First-principles data

* NaLiTi2Ir2Sn2 (P-4m2): hybrid DFT (HSE06) ρ 9.756 g/cm³, mean nearest-neighbour (NN) spacing 2.731 angstrom, mean nearest-neighbour (NN) distance of lithium for a coordination number of 8 2.723 angstrom, mean nearest-neighbour (NN) distance of sodium for a coordination number of 8 2.765 angstrom
* cubic ordered Nb₃Se₀.₅S₀.₅ (Pm3̄): DFT (r2SCAN) ρ 8.370 g/cm³, mean nearest-neighbour (NN) spacing 2.615 angstrom, mean nearest-neighbour (NN) distance of sulfur for a coordination number of 12 2.848 angstrom, mean nearest-neighbour (NN) distance of selenium for a coordination number of 12 2.854 angstrom
* monoclinic ordered Pt₅In₀.₅Ga₂.₅ (P2/m): DFT (r2SCAN) ρ 16.36 g/cm³, mean nearest-neighbour (NN) spacing 2.581 angstrom, lattice parameter along the a axis 5.580 angstrom, b-axis lattice constant 3.929 angstrom, c-axis lattice parameter 11.18 angstrom, angle β between the conventional lattice vectors a and c 90.95 deg
* triclinic BiSe₂Cl₄ (P1̄): HSE06+D3 ρ 3.867 g/cm³, mean nearest-neighbour (NN) spacing 2.555 angstrom, lattice parameter along the a axis 7.298 angstrom, b-axis lattice constant 7.229 angstrom, c-axis lattice parameter 8.708 angstrom, mean nearest-neighbour (NN) distance of selenium for a coordination number of 2 2.288 angstrom
* orthorhombic MgZr₅ScSn (Amm2): DFT (r2SCAN) ρ 5.947 g/cm³, mean nearest-neighbour (NN) spacing 3.118 angstrom, lattice parameter along the a axis 5.168 angstrom, b-axis lattice constant 6.327 angstrom, c-axis lattice parameter 11.00 angstrom, mean nearest-neighbour (NN) distance of zirconium for a coordination number of 12 3.170 angstrom
* monoclinic ordered Ag₄Al₀.₅Ga₂.₅ (Pm): DFT (r2SCAN) ρ 8.649 g/cm³, mean nearest-neighbour (NN) spacing 2.788 angstrom, lattice parameter along the a axis 5.087 angstrom, b-axis lattice constant 2.971 angstrom, c-axis lattice parameter 15.83 angstrom, angle β between the conventional lattice vectors a and c 96.20 deg
* tetragonal Sc₄Ti₄SiGe₃ (I4mm): DFT (r2SCAN) ρ 4.628 g/cm³, mean nearest-neighbour (NN) spacing 2.746 angstrom, lattice parameter along the a axis 5.516 angstrom, c-axis lattice parameter 14.56 angstrom, mean nearest-neighbour (NN) distance of silicon for a coordination number of 9 2.774 angstrom, mean nearest-neighbour (NN) distance of germanium for a coordination number of 9 2.789 angstrom
* tetragonal Ba₂Sr₂SiGe (P4̄m2): hybrid DFT (HSE06) ρ 3.763 g/cm³, mean nearest-neighbour (NN) spacing 3.400 angstrom, mean nearest-neighbour (NN) distance of silicon for a coordination number of 8 3.400 angstrom, mean nearest-neighbour (NN) distance of germanium for a coordination number of 8 3.409 angstrom
* orthorhombic Ca₃Mn₂CoRu₃P₆ (F222): DFT-PBEsol ρ 5.758 g/cm³, mean nearest-neighbour (NN) spacing 2.413 angstrom, lattice parameter along the a axis 5.568 angstrom, b-axis lattice constant 9.657 angstrom, c-axis lattice parameter 16.69 angstrom, mean nearest-neighbour (NN) distance of manganese for a coordination number of 4 2.252 angstrom
* triclinic ordered Ir₂Te₂.₂₅S₀.₇₅ (P1): DFT-PBEsol ρ 11.15 g/cm³, mean nearest-neighbour (NN) spacing 2.509 angstrom, lattice parameter along the a axis 6.607 angstrom, b-axis lattice constant 6.674 angstrom, c-axis lattice parameter 9.401 angstrom, mean nearest-neighbour (NN) distance of sulfur for a coordination number of 4 2.521 angstrom
* monoclinic As (P2₁/c): r2SCAN+D3(BJ) ρ 5.321 g/cm³, mean nearest-neighbour (NN) spacing 2.470 angstrom, mean nearest-neighbour (NN) distance of arsenic for a coordination number of 3 2.470 angstrom; vs measured: As (phase not stated): density = 5.72 g/cm³ (293 K, one allotrope, not named)
* orthorhombic Sc₆Ru₃Ir₂ (Immm): DFT (r2SCAN) ρ 8.159 g/cm³, mean nearest-neighbour (NN) spacing 2.739 angstrom, lattice parameter along the a axis 4.544 angstrom, b-axis lattice constant 6.328 angstrom, c-axis lattice parameter 13.55 angstrom, mean nearest-neighbour (NN) distance of iridium for a coordination number of 8 2.770 angstrom
* tetragonal U₄N₄ICl₃ (I4mm): DFT-PBEsol ρ 8.532 g/cm³, mean nearest-neighbour (NN) spacing 2.515 angstrom, lattice parameter along the a axis 5.317 angstrom, c-axis lattice parameter 17.09 angstrom, mean nearest-neighbour (NN) distance of chlorine for a coordination number of 13 3.401 angstrom, mean nearest-neighbour (NN) distance of iodine for a coordination number of 13 3.602 angstrom
* monoclinic KTlI₂ (C2/m): DFT (r2SCAN) ρ 4.646 g/cm³, mean nearest-neighbour (NN) spacing 3.540 angstrom, mean nearest-neighbour (NN) distance of potassium for a coordination number of 6 3.539 angstrom
* tetragonal Pd₄Fe₇PtCo₄Ni₄ (I4mm): DFT-PBEsol ρ 10.29 g/cm³, mean nearest-neighbour (NN) spacing 2.456 angstrom, lattice parameter along the a axis 3.951 angstrom, c-axis lattice parameter 30.65 angstrom, mean nearest-neighbour (NN) distance of iron for a coordination number of 8 2.439 angstrom, mean nearest-neighbour (NN) distance of platinum for a coordination number of 8 2.622 angstrom
* orthorhombic ZrTi₂Ni₄Ge₄ (Imm2): DFT (r2SCAN) ρ 7.591 g/cm³, mean nearest-neighbour (NN) spacing 2.434 angstrom, lattice parameter along the a axis 3.846 angstrom, b-axis lattice constant 6.421 angstrom, c-axis lattice parameter 12.62 angstrom, mean nearest-neighbour (NN) distance of zirconium for a coordination number of 6 2.804 angstrom
* monoclinic Ca₄LaY₃Ir₄Zn₄ (C2): DFT (r2SCAN) ρ 7.111 g/cm³, mean nearest-neighbour (NN) spacing 2.764 angstrom, lattice parameter along the a axis 9.142 angstrom, b-axis lattice constant 11.19 angstrom, c-axis lattice parameter 8.136 angstrom, angle β between the conventional lattice vectors a and c 116.4 deg
* tetragonal Co₄IrPtPd₂Si₄ (I4̄2m): DFT (r2SCAN) ρ 9.679 g/cm³, mean nearest-neighbour (NN) spacing 2.350 angstrom, lattice parameter along the a axis 5.455 angstrom, c-axis lattice parameter 10.94 angstrom, mean nearest-neighbour (NN) distance of platinum for a coordination number of 4 2.375 angstrom, mean nearest-neighbour (NN) distance of iridium for a coordination number of 4 2.327 angstrom
* Al4SeS5 (Cm): r2SCAN+D3(BJ) ρ 2.879 g/cm³, mean nearest-neighbour (NN) spacing 2.289 angstrom, lattice parameter along the a axis 18.65 angstrom, b-axis lattice constant 3.625 angstrom, c-axis lattice parameter 5.922 angstrom, angle β between the conventional lattice vectors a and c 90.80 deg
* orthorhombic Rh₂Sn₃Pb (Fmm2): DFT (r2SCAN) ρ 10.48 g/cm³, mean nearest-neighbour (NN) spacing 2.806 angstrom, mean nearest-neighbour (NN) distance of tin for a coordination number of 15 3.265 angstrom, mean nearest-neighbour (NN) distance of lead for a coordination number of 15 3.273 angstrom
* tetragonal Cu₂NiAlTe₄ (I4̄2m): DFT (r2SCAN) ρ 5.865 g/cm³, mean nearest-neighbour (NN) spacing 2.513 angstrom, lattice parameter along the a axis 5.885 angstrom, c-axis lattice parameter 11.82 angstrom, mean nearest-neighbour (NN) distance of copper for a coordination number of 4 2.548 angstrom, mean nearest-neighbour (NN) distance of nickel for a coordination number of 4 2.472 angstrom
* monoclinic Bi₆Se₂S₄Te₃ (Cm): HSE06+D3 ρ 7.224 g/cm³, mean nearest-neighbour (NN) spacing 2.893 angstrom, lattice parameter along the a axis 7.186 angstrom, b-axis lattice constant 12.45 angstrom, c-axis lattice parameter 10.16 angstrom, angle β between the conventional lattice vectors a and c 103.6 deg
* monoclinic Y₄Ga₂SnGe₃ (Cm): DFT (r2SCAN) ρ 6.125 g/cm³, mean nearest-neighbour (NN) spacing 2.796 angstrom, lattice parameter along the a axis 7.546 angstrom, b-axis lattice constant 8.674 angstrom, c-axis lattice parameter 7.556 angstrom, angle β between the conventional lattice vectors a and c 114.2 deg
* trigonal Ga₃Bi₂SbSe₆Te₃ (P31m): r2SCAN+D3(BJ) ρ 6.672 g/cm³, mean nearest-neighbour (NN) spacing 2.731 angstrom, lattice parameter along the a axis 6.847 angstrom, c-axis lattice parameter 9.841 angstrom, mean nearest-neighbour (NN) distance of antimony for a coordination number of 6 3.014 angstrom, mean nearest-neighbour (NN) distance of bismuth for a coordination number of 6 3.006 angstrom
* monoclinic Mg₂Ge₂P₃Sb (C2): DFT (r2SCAN) ρ 3.531 g/cm³, mean nearest-neighbour (NN) spacing 2.420 angstrom, lattice parameter along the a axis 12.35 angstrom, b-axis lattice constant 5.870 angstrom, c-axis lattice parameter 5.978 angstrom, angle β between the conventional lattice vectors a and c 117.5 deg
* trigonal CuPdAu₇ (P312): DFT (r2SCAN) ρ 17.11 g/cm³, mean nearest-neighbour (NN) spacing 2.806 angstrom, lattice parameter along the a axis 4.990 angstrom, c-axis lattice parameter 6.968 angstrom, mean nearest-neighbour (NN) distance of palladium for a coordination number of 12 2.848 angstrom, mean nearest-neighbour (NN) distance of copper for a coordination number of 12 2.841 angstrom
* Zr4Cr2Ti5Mn (Amm2): DFT-PBEsol ρ 6.282 g/cm³, mean nearest-neighbour (NN) spacing 2.557 angstrom, lattice parameter along the a axis 7.645 angstrom, b-axis lattice constant 5.603 angstrom, c-axis lattice parameter 9.418 angstrom, mean nearest-neighbour (NN) distance of manganese for a coordination number of 12 2.804 angstrom
* In5Ga3S8 (Cm): rev-vdW-DF2 ρ 4.387 g/cm³, mean nearest-neighbour (NN) spacing 2.427 angstrom, lattice parameter along the a axis 32.49 angstrom, b-axis lattice constant 3.770 angstrom, c-axis lattice parameter 6.561 angstrom, angle β between the conventional lattice vectors a and c 101.6 deg
* tetragonal BeCdHg₂Te₄ (I4̄): DFT (r2SCAN) ρ 6.770 g/cm³, mean nearest-neighbour (NN) spacing 2.609 angstrom, lattice parameter along the a axis 6.336 angstrom, c-axis lattice parameter 12.62 angstrom, mean nearest-neighbour (NN) distance of cadmium for a coordination number of 4 2.825 angstrom, mean nearest-neighbour (NN) distance of mercury for a coordination number of 4 2.850 angstrom
* orthorhombic BaSrGa₄Te₈ (C222): DFT (r2SCAN) ρ 5.174 g/cm³, mean nearest-neighbour (NN) spacing 2.765 angstrom, lattice parameter along the a axis 6.781 angstrom, b-axis lattice constant 11.98 angstrom, c-axis lattice parameter 12.05 angstrom, mean nearest-neighbour (NN) distance of strontium for a coordination number of 8 3.529 angstrom
* monoclinic KRbSn₂S₂O (C2/m): hybrid DFT (HSE06) ρ 3.328 g/cm³, mean nearest-neighbour (NN) spacing 2.539 angstrom, lattice parameter along the a axis 10.78 angstrom, b-axis lattice constant 7.593 angstrom, c-axis lattice parameter 6.383 angstrom, angle β between the conventional lattice vectors a and c 122.4 deg
* triclinic Sc₄Ta₂B₃C (P1): DFT (r2SCAN) ρ 6.130 g/cm³, mean nearest-neighbour (NN) spacing 2.238 angstrom, lattice parameter along the a axis 5.740 angstrom, b-axis lattice constant 5.772 angstrom, c-axis lattice parameter 5.779 angstrom, mean nearest-neighbour (NN) distance of carbon for a coordination number of 6 2.286 angstrom